{"compound": "RbLaOSe", "space_group": "No. 25", "method": "DFT-r2SCAN", "formation energy [eV/atom]": -2.21}